First-principles data

We ran HSE06 on Ag2GeO3 [Cmc21] and found that its calculated VBM–CBM gap is 1.19 eV. When Ag2GeO3 (phase not stated) is measured, the band gap is 1.8 eV. We ran r2SCAN+rVV10 on Nb3Mo18Tc4S47 [P31m] and found that its calculated VBM–CBM gap is 0.46 eV.